Computed values

Within optB88-vdW, MgNi$_2$O$_3$ (space group C2/m) is found to have a net magnetization of 0.0 μB/atom. Within DFT (LDA), LaMnSbO$_6$ (space group P312) is found to have a net magnetization of 0.3 μB/atom.